Simulation summary

With PBEsol on HSE06 geometries, we obtain for a vacancy of O in alpha-quartz SiO2 (P3221) (charge +1, spin 1/2, about C1 symmetry, nucleus: O with 2 Si at 1.61 to 1.62 Å, 1.62 Å from the atom with the most spin, the highest in isotropic coupling's size of 3 such) (remark: this charge is never the stable one) an isotropic ¹⁷O hyperfine coupling a of -97.4 MHz, an axial ¹⁷O hyperfine coupling b (A∥ = a + 2b) of -8.21 MHz, a quadrupole coupling eQVzz/h of ¹⁷O of -5.13 MHz and a net spin on the atom (in its Voronoi cell) of 0.063 electrons. Calculations on an In atom (in C2H7InNO; bonded to O and N, and to 2 O of the surface) of the adsorbed product of the step O-In(NMe2)2* + H2O → O-In(NMe2)(OH)* + HNMe2 (earlier: In(NMe2)3 monomer binds at O-H and loses NMe2 as HNMe2) on amorphous InGaZnO4 with 6.9 OH per nm² (coverage 0.86 per nm²) with PBEsol ΔSCF on r2SCAN+rVV10 geometries (remark: not checked against measurements; one small patch, and a learned potential made the glass; the surface is metastable, as it has a lower form; the product may have lower forms) yield a core-level In 3d5/2 binding-energy shift (relative to In bonded to 3 N in gaseous In(NMe2)3) of -0.32 eV. With r2SCAN+rVV10, we obtain for the reaction Ti-O + H2O → Ti-OH + H-O of one molecule with one Ti-O bond in amorphous-phase SrTiO<sub>3</sub> (at one 1.87 Å bond picked as typical, with the attacked Ti bonded to 4 O, and the leaving O to 2 Ti and 2 Sr at angles of 89°, 91° and 136° to the bond, at the transition state) (remark: a learned potential made the glass; other bonds change too; leaves out any barrier to the bond's final parting; a higher saddle may lie on the way) a Bader charge of the attacked Ti of 2.14 e, a Bader charge of the leaving O of -1.32 e, a Bader charge of the molecule's O of -1.39 e and a Bader charge of the transferred H of 0.62 e. Calculations on Ca-deficient perovskite CaTiO<sub>3</sub> with 1 Ca-site vacancy and 2 Ca-site La per 8 f.u. (lowest arrangement found, stress-free, space group Pmm2, pseudocubic axes a ≤ b ≤ c) with PBEsol (remark: the same calculation in r2SCAN+rVV10 missed its lab check; the perovskite cell's tilts and polarity may come from its cation order; the cell is polar, so this may be a frozen ferroelectric's response) yield a soft-mode frequency along a of 56 cm-1, a soft-mode frequency along b of 114 cm-1, a soft-mode frequency along c of 87 cm-1, a soft-mode share of the ionic permittivity along a of 0.63, a soft-mode share of the ionic permittivity along b of 0.26 and a soft-mode share of the ionic permittivity along c of 0.32. With r2SCAN, we obtain for an O atom (bonded to 1 Ga and 2 Zn; to 1 Ga and 3 Zn without the defect; 2.92 Å from the defect) at an O vacancy (charge 0; the missing O was bonded to 1 In and 2 Zn; nearest metals In at 1.8 Å, Zn at 1.8 Å, Zn at 2.2 Å, Zn at 2.8 Å and In at 3.4 Å) in amorphous InGaZnO_x (In/Ga/Zn molar ratio 1/1/2) (remark: not checked against measurements; a learned potential made the glass; with the core hole its sign may differ) an initial-state O 1s binding-energy shift (relative to its element's mean in the defect-free film) of -0.18 eV and an initial-state O 1s binding-energy shift (relative to the same atom without the defect) of -0.01 eV. With CCSD(T)//ωB97X-D3(BJ), we obtain for the electron-attachment-induced fragmentation of vapor-phase GeH<sub>3</sub>(SiH<sub>3</sub>) into GeH<sub>2</sub>(SiH<sub>3</sub>)⁻ and neutral H (remark: not checked against measurements) a thermochemical threshold energy at 0 K of 1.50 eV. Calculations on the gas-phase reaction CoCp(CO) + Si(OH)2(OSiH3)2 → CoH(OSi(OH)(OSiH3)2)Cp(CO) (second reactant: a molecular model of a geminal silanol; surface modeled: silica) with ωB97X-D3(BJ) yield an activation entropy at 298 K and 1 bar (from separated reactants, singlet path) of -217.4 J/(mol K) and a zero-point contribution to the activation enthalpy (from separated reactants, singlet path) of -2.7 kJ/mol. Calculations on a shorted FeCAP made of (001)-oriented Pca21 Hf<sub>0.5</sub>Zr<sub>0.5</sub>O<sub>2</sub> and Nb(110) electrodes (single-domain cation-ordered film of 8 cation layers, sharp interfaces, bcc Nb electrodes strained to the film lattice, P relative to cubic fluorite) with PBEsol on r2SCAN+rVV10 geometries (remark: the same calculation in r2SCAN+rVV10 missed its lab check; includes any change in the interface's bonding) yield a change in the electron barrier on polarization switching (pointing away from the electrode minus toward it) of 0.19 eV. With ωB97M-V//ωB97X-D3(BJ), we obtain for the gas-phase ion-pair formation e⁻ + Si2H5Cl → Si2H5⁺ + Cl⁻ + e⁻ (parent molecule: chlorodisilane) (remark: not checked against measurements) a thermochemical threshold energy at 0 K of 8.49 eV. With r2SCAN+rVV10, we obtain for the band of the Si-H stretch of SiH2 bonded to two Si (2 modes per cell) at the reacting site before the step Si2H5* → SiH* + SiH4(g) (at two bonded surface atoms (Si-Si2H5 and Si-H)) on otherwise H-covered Si(110) (1.3 nm² cell) a harmonic wavenumber of the band's lowest mode of 2186 cm-1 and a harmonic wavenumber of the band's highest mode of 2211 cm-1. Calculations on manganese at the coincidence-lattice interface between the (111) face of Cu and the (0001) face of Ti (1 solute per 0.66 nm², 4:3 surface unit cell match, twist angle 30°, Ti strain -0.6% and -0.6%) with RPBE (remark: the same calculation in r2SCAN missed its lab check; an idealized interface, with no sites tried inside the Ti; the conductor would break within itself first) yield a Rice-Wang change in the work of separation per solute atom (negative if embrittling) (solute on the Ti fracture surface) of 0.47 eV. Calculations on SiH(SiH<sub>3</sub>)<sub>2</sub>-SiH<sub>3</sub> + H2O (F⁻-assisted aqueous Si–Si cleavage, Si cluster model) (3 additional explicit H₂O, etchant at 1 mol L⁻¹, associative reaction path) with ωB97M-V/C-PCM//B3LYP-D4 (remark: this method missed its lab check) yield a Gibbs energy of the product complex relative to the separated reactants (25 °C) of -26.9 kJ/mol.